Simulation summary

[transition-state theory on rev-vdW-DF2//r²SCAN+rVV10 (no better than guessing on published processes)] bare W(110) versus amorphous Si₃N₄ with 4.3 NH₂ and 4.3 NH per nm², initial uptake of bis(cyclopentadienyl)dimethylhafnium after the inhibitor 3-hexyne (100 Pa; a full layer wherever it stays), precursor at 10 Pa (remark: this method missed its lab check on sticking probabilities; first steps on ideal surfaces, not a film's selectivity; one patch of a glass that a learned potential made; the slab has a lower form; this approach missed its lab check on selectivity; uptake on W(110) may be too low): log10 of the relative uptake rate on W(110) versus Si₃N₄ at 150 °C = -27.2, log10 of the relative uptake rate on W(110) versus Si₃N₄ at 250 °C = -22.2, log10 of the relative uptake rate on W(110) versus Si₃N₄ at 350 °C = -19.7